Computed values

compound & symmetry & system & method & density of electronic states g(E) within roughly 0.4 eV on either side of the Fermi level [states/eV per atom] \\
\hline
YPd$_4$Ga$_8$ & C2/m, #12 & - & HSE12s & 0.260 \\
Ti4AuSiN2 & P-6m2 & - & SOGGA & 0.514 \\
Y$_3$SnTe$_2$ & C2/c, #15 & Se substituting for Te (site 2 of 2), 1 of 12 replaced & r2SCAN & 0.313 \\
Ta$_2$Co & I4/mcm, #140 & Cr substituting for Co, 1 of 8 replaced & r2SCAN+rVV10 & 0.948 \\
Ta2Pt2SiGe & Pmn21 & - & optPBE-vdW & 0.532 \\
La$_5$Pd$_2$Al & Fmmm, #69 & Ge substituting for Al, 1 of 4 replaced & PBEsol & 1.188 \\
Zr$_2$WTi$_2$C$_5$ & R3m, #160 & Ta substituting for Zr (site 1 of 2), 1 of 8 replaced & OFR2 & 0.268 \\
rhombohedral BaBiO3 & R-3 & Pb substituting for Bi (site 1 of 2), 1 in 6 & PBEsol & 0.115 \\